Simulation summary

| crystal | symmetry | case | theory | remark | result |
|---|---|---|---|---|---|
| free-standing (011) slab of polar orthorhombic (Pca21) ZrO2 with 8 cation layers | - | polar c axis, 1×2 supercell, 3 OH⁻ adsorbed on the positive surface and as many H⁺ on the negative surface per 76 Å² cell | r²SCAN on r²SCAN+rVV10 geometries | not checked against measurements; includes the effect of the field from its faces' net charge; it may have no barrier to the lower form; rough, as the bare film leaves this phase; only metastable | energy change from the bare film (per pair of charges put on the faces, taking up H2O, negative if favorable) -1.151 eV |
| separation of gas-phase Pt(CO) into neutral Pt and CO fragments | - | - | r²SCAN-D4//ωB97X-D3(BJ) | not checked against measurements; includes a large, rough spin-orbit shift; a ground state's spin is unsure | bond dissociation energy at 0 K 3.33 eV |
| hydrogen interstitial (H_i) in low-density amorphous InGaZnO4, density 4.75 g/cc | - | 168-atom supercell, sample 4 | DD-PBE0 + transition-state theory with r²SCAN prefactors | a learned potential made the glass; the activation energy is too high, to judge by measurements | log10 of the defect's diffusivity in cm²/s (at 100 °C, Fermi level at the conduction band minimum, with trapping at charge -1) -30.3; log10 of the defect's diffusivity in cm²/s (at 200 °C, Fermi level at the conduction band minimum, with trapping at charge -1) -24.0; log10 of the defect's diffusivity in cm²/s (at 300 °C, Fermi level at the conduction band minimum, with trapping at charge -1) -19.9; log10 of the defect's diffusivity in cm²/s (at 400 °C, Fermi level at the conduction band minimum, with trapping at charge -1) -17.0 |
| the second transition state in the aqueous cleavage of the Si-O bond of Si(NH2)3-OSiH3 (a cluster model of silicon oxynitride) by H3PO4 | - | 3 further explicit waters, etchant at 1 mol/L, associative path; at this point: 2 H transfers | ωB97M-V/SMD//B3LYP-D4 | - | Si-O Wiberg bond order (bond to the leaving group) 0.42; intrinsic atomic orbital charge on the central Si 1.76 e; intrinsic atomic orbital charge on the leaving O -0.89 e |
| H2O_ads + O_ads → 2 OH_ads on the (111) surface of nickel | - | - | harmonic transition-state theory on RPBE//rev-vdW-DF2 | a lower minimum lies just before the saddle | log10 of the forward rate constant in s⁻¹ (200 °C, per site at unit coverages) 7.6; log10 of the forward rate constant in s⁻¹ (300 °C, per site at unit coverages) 8.3; log10 of the forward rate constant in s⁻¹ (400 °C, per site at unit coverages) 8.8 |
| rutile-structured TiO2 with Ti-site Si substitution (1 in 8 f.u.) | - | (110) film at +2% biaxial strain, space group C2, the ideal rutile cell's axes a ≤ b, single domain at 0 K and fixed strain | r²SCAN+rVV10 with PBEsol's Born charges and ε∞ | this method missed its lab check; functionals disagree on how polar it is; for one orientation of the dopants; seems to include a switch that may be irreversible; the cell is polar, so this may be a frozen ferroelectric's response; undoped rutile TiO2 comes out much too soft | permittivity between fields of ±1 MV/cm (normal to the film) 199; polarization induced by 1 MV/cm (normal to the film) 17.51 μC/cm²; energy density stored at 1 MV/cm (normal to the film) 5.71 J/cm³ |
| reaction Al(dmap)I2* → AlI2* + dmap* on Al-terminated θ-CuAl2(001) | - | dmap: 1-dimethylamino-2-propoxide | RPBE//rev-vdW-DF2 | this method puts whole depositions too far uphill | reaction energy (each species adsorbed separately) 0.12 eV |
| zinc-blende GeSi | F-43m | S on Ge's site, ordered model, charge +1, 1 unpaired electron, no free-carrier scattering, 1e20 defects/cm³, 300 K, relaxation-time approximation | r²SCAN + T-matrix and Boltzmann transport | this method missed its lab check on dopants that give free carriers; leaves out scattering by the defect's spin or reorientation; rough, as its electronic state depends on the k-points; the real, disordered material conducts heat much less well; its structure depends on the supercell's size | phonon frequency (below which 50% of the heat is carried) 1.5 THz; phonon mean free path (below which 50% of the heat is carried) 550 nm |